DFT results

β-tin Ge
functional: GGA-PBEsol
remark: doubtful: it includes the strain energy of another functional's geometry
ΔE relative to P43212: 52.70 meV/atom